{"compound": "Cl replacing Al at the (101)[010] STGB in θ-CuAl2", "system": "solute coverage of one atom per 0.92 nm²", "method": "DFT (PBEsol)", "remark": "not checked against measurements; a lower structure of the clean boundary exists; the solute relaxes over 1 Å off that site", "segregation energy from a substitutional site in bulk CuAl2 (negative if bound) (most stable site) [eV]": -1.05}
{"compound": "Cu substituting for Al at the coincidence interface of Al-terminated θ-CuAl2(001) with Ti(0001)", "system": "antisite density one per 1.08 nm², 3:15 coincidence cell, 15° rotation, Ti strained by 0.1% and -3.6%", "method": "DFT (PBEsol)", "remark": "not checked against measurements; an idealized interface, with no sites tried inside the Ti; the partner has distorted; the interface was relaxed in a higher electronic state", "segregation energy from a substitutional site in bulk CuAl2 (negative if bound) (most stable site) [eV]": -0.29}
{"compound": "Al substituting for Cu at the metastable form of the coincidence interface of Al-terminated θ-CuAl2(001) with Ta-terminated WC-type TaN(0001)", "system": "antisite coverage of 1 per 1.08 nm², lattice matching 3:15 (surface cells), θ = 15°, ε(TaN) = 0.1%, -3.7%", "method": "DFT (PBEsol)", "remark": "not checked against measurements; an idealized interface, with no sites tried inside the TaN; the clean interface may be only metastable", "segregation energy from a substitutional site in bulk CuAl2 (negative if bound) (most stable site) [eV]": -1.06}